Formula & Case & Theory & Remark & Result \\
\hline
short-circuited Al(111)/wurtzite AlN(0001)/Al(111) capacitor & 8 cation planes thick, fcc Al strained to fit the film, abrupt single-domain model, polarized from bottom to top, with one N vacancy in the outermost layer at the bottom interface, one per 58 Å², neutral cell & r2SCAN+rVV10 & not checked against measurements; an electrode reconstructed & vacancy formation energy E$_{f}$ (N$_{2}$ reference at 0 K, no correction) 4.23 eV; Bader electron transfer ΔN (defect → bottom-electrode atoms) 0.69; defect-induced Bader electron gain of the top electrode's own atoms 0.00 \\
short-circuited Pt(111)/wurtzite Al$_{0.67}$Sc$_{0.33}$N(0001)/Pt(111) capacitor & 8 cation planes thick, ordered alloy with zigzag chains of the rarer cation, fcc Pt strained to fit the film, abrupt single-domain model, polarized from bottom to top, with one N vacancy in the layer of cation plane 6 from the bottom, one per 55 Å², neutral cell & LDA on r2SCAN+rVV10 geometries & not checked against measurements & vacancy formation energy E$_{f}$ (N$_{2}$ reference at 0 K, no correction) 3.98 eV \\
a shorted capacitor of wurtzite Al0.67Sc0.33N (0001) between Ti-ended TiN(111) electrodes & 8 cation planes thick, ordered alloy with zigzag chains of the rarer cation, rock-salt TiN strained to fit the film, abrupt single-domain model, polarized from bottom to top, with one N vacancy in the layer of cation plane 5 from the bottom, one per 55 Å², neutral cell & LDA on r2SCAN+rVV10 geometries & not checked against measurements; the electrode is strained by up to 5.6% & vacancy formation energy E$_{f}$ (N$_{2}$ reference at 0 K, no correction) 4.77 eV \\